GeMg₄Sb₈Sn₃ (P1, no. 1) | HSE06 hybrid DFT | calculated lowest direct band-gap energy E_dir 0.943 eV
Ca₂Cd₃LaPdPt₂ (Amm2, no. 38) | optPBE-vdW | V/N 23.4 Å3/atom
C₅H₁₂Cl₂N₂Pd (P2₁2₁2₁, no. 19), at 3 GPa | B3LYP | calculated lowest direct band-gap energy E_dir 4.068 eV
Nb-W-Al compound NbWAl₁₀ (P312, no. 149) | DFT (PBEsol) | B0 122 GPa